At the r²SCAN level, NiAs-type CoAs shows a Re(ε) at 633 nm of -4.0 and an imaginary part of the relative permittivity at 633 nm of 14.
At the r²SCAN level, tetragonal CoCrN2 (space group I-42d, No. 122) shows a Re(ε) at 633 nm of 6.3 and an imaginary part of the relative permittivity at 633 nm of 13.
According to r²SCAN, tetragonal VMo2Si (space group P42/mmc, No. 131) has a Re(ε) at 633 nm of 3.5 and an imaginary part of the relative permittivity at 633 nm of 39.
According to r²SCAN, orthorhombic HfGa (space group Pbcm, No. 57) has a Re(ε) at 633 nm of 2.6 and an imaginary part of the relative permittivity at 633 nm of 21.
At the r²SCAN level, orthorhombic Zr5Ru6Ga (space group Immm, No. 71) shows a Re(ε) at 633 nm of 11 and an imaginary part of the relative permittivity at 633 nm of 22.
At the r²SCAN level, orthorhombic AgZn (space group Cmmm, No. 65) shows a Re(ε) at 633 nm of -12 and an imaginary part of the relative permittivity at 633 nm of 8.7.
At the r²SCAN level, tetragonal BaIrAl6 (space group P4/mmm, No. 123) shows a Re(ε) at 633 nm of -0.65 and an imaginary part of the relative permittivity at 633 nm of 12.
According to r²SCAN, tetragonal Sc3TaRh12 (space group P4/mmm, No. 123) has a Re(ε) at 633 nm of -14 and an imaginary part of the relative permittivity at 633 nm of 24.